Simulation summary

[SCAN+rVV10] Sc3Hf3MnTe2 (space group P-62m): total magnetic moment per atom = 0.25 μ_B/atom
[DFT-PBEsol] Cu4CrFeSn2S8 (space group I-4m2): total magnetic moment per atom = 0.46 μ_B/atom
[DFT-PBEsol] ordered Ca2Au3InAl0.5Ga3.5 (space group I-42m): cell volume per atom = 20.4 Å³/atom
[r2SCAN+SOC] In2BiSe4 (space group Imma), As-for-Se substitution (next to 1 Bi and 3 In), 1 in 16: D(E) averaged from about 0.4 eV below to about 0.4 eV above EF = 0.255 states/eV per atom
[DFT-r2SCAN] 2H-ScCuO2, vanadium-for-Sc substitution, 1 in 8 (remark: doubtful: the run may have ended in a false, metastable or unconverged electronic or spin state): calculated maximum bandgap in the neighbourhood of the Fermi energy = 1.416 eV, calculated energy of the lowest unoccupied state relative to the highest occupied state = 0.000 eV [observed: undoped ScCuO2 (phase not stated): optical gap 3.3 eV]
[DFT-HSE06] Hf6C3N2O(100) surface (space group C2/m), 13.7 Å film: calculated band gap = 0.00 eV
[r2SCAN+D3(BJ)] SrH12O6Cl2 (space group P321), Br-for-Cl substitution, 1 in 4: substitution energy E_sub = 0.38 eV
[PET-OMAD-S (machine-learned potential)] merenskyite (PdTe2), B-for-Te substitution, 1 in 18: substitution energy E_sub = 2.72 eV
[DFT-HSE06] vacancy-ordered double perovskite K2TiCl6 (space group Fm-3m), neutral missing Cl atom, 36-atom cell: calculated maximum bandgap in the neighbourhood of the Fermi energy = 2.065 eV, calculated energy of the lowest unoccupied state relative to the highest occupied state = 0.522 eV, total spin moment per cell = 1 μ_B, maximum spin magnetic moment on a single atom = 0.806 μ_B
[rev-vdW-DF2] CaSn2S3 (space group I4/mmm) (remark: doubtful: it includes the strain energy of another functional's geometry): enthalpy of formation = -1.16 eV per atom
[DFT-PBEsol] MgNbZn2 (space group P4/mmm), neutral missing Zn atom, 32-atom cell: D(E) averaged from about 0.4 eV below to about 0.4 eV above EF = 0.365 states/eV per atom
[DFT-PBEsol] ordered In0.5Al0.5P0.875As0.125 (space group Pm), Ga-for-In substitution (site 3 of 4), 1 in 8: substitution energy E_sub = -0.37 eV
[DFT-PBEsol] Y5Sn3 (space group P63/mcm): D(E) averaged from about 0.4 eV below to about 0.4 eV above EF = 0.702 states/eV per atom
[DFT-PBEsol] BiGaTeO6(11-20) surface (space group P312), 5.2 Å film: surface formation energy = 1.04 J/m2
[mTASK] CeNiSb2 (space group P4/nmm), (100) surface, 13.0 Å film: D(E) averaged from about 0.2 eV below to about 0.2 eV above EF = 1.121 states/eV per atom
[rVV10] TiV2Se6 (space group C2/m): B0 = 36 GPa
[DFT-r2SCAN] Sc5Rh4Sn (space group P4/mmm), neutral antisite Rh on the Sn sublattice, 40-atom cell: average nearest-neighbor outward relaxation at the defect site = -0.067 Å, largest host-atom relaxation distance = 0.117 Å
[HSE06+D3] HfW2O8 (space group P-3m1), 2D sheet, 2 layers: calculated band gap = 5.29 eV
[HISS+SOC] BaTiO3 (space group C2/c): calculated smallest direct gap = 6.670 eV [observed: BaTiO3 (P4mm): smallest direct gap 3.05 eV (298 K, optical absorption)]
[DFT-PBEsol] Ti3Rh6Sn2Ge (space group Immm): enthalpy of formation = -0.79 eV per atom
[HISS] MgZrPdZn(110) surface (space group F-43m), 9.2 Å film (remark: doubtful: it includes the strain energy of another functional's geometry): surface formation energy = 1.52 J/m2
[DFT (LDA)] CaRuSn, (100) film, about 9 Å thick (on the ordered crystal's own axes), with Cd for the outermost Ca (remark: doubtful: a label or description may not fit the structure that was computed): D(E) averaged from about 0.2 eV below to about 0.2 eV above EF = 0.865 states/eV per atom
[PET-MAD-S 1.6 (machine-learned potential)] Rb2PdF5 (space group P4/mmm), neutral F self-interstitial, 32-atom cell, from the pure elements: defect formation energy = -1.20 eV
[DFT-PBEsol] Sr2Pd4BiSb (space group C2/c): cell volume per atom = 23.4 Å³/atom
[DFT-HSE06] BaNiO3 (space group P63mc), Ir-for-Ni substitution, 1 in 6: calculated energy of the lowest unoccupied state relative to the highest occupied state = 1.839 eV, total spin moment per cell = 1 μ_B, maximum spin magnetic moment on a single atom = 0.610 μ_B
[MS0] CsCrTe2 (space group R-3m): total magnetic moment per atom = 0.75 μ_B/atom
[DFT-PBEsol] Hf2NbAl (space group Cmcm), (010) surface, 9.9 Å film: surface formation energy = 2.18 J/m2
[TASK] PtS (space group P42/mmc), Nb-for-Pt substitution, 1 in 16 (remark: doubtful: the moment doesn't fit the electron count, so bands are partly filled on this k-mesh): total spin moment per cell = 2.248 μ_B, maximum spin magnetic moment on a single atom = 1.356 μ_B
[DFT-PBEsol] Cs2MgBr4(100) surface (space group I4/mmm), 10.7 Å film: CBM depth below vacuum = 2.00 eV
[PET-OMat-S (machine-learned potential)] Cs2OsCl5Br (space group I4mm), S-for-Br substitution, 1 in 4: substitution energy E_sub = 1.00 eV
[BLYP] MoPt3(100) surface (space group I4/mmm), 7.7 Å film (remark: doubtful: it includes the strain energy of another functional's geometry): surface formation energy = 1.44 J/m2
[MACE-MPA-0+D3(BJ) (machine-learned potential)] BaAgBi (space group P63/mmc), Cs substituting for Ba, 1 in 8: substitution energy E_sub = 1.89 eV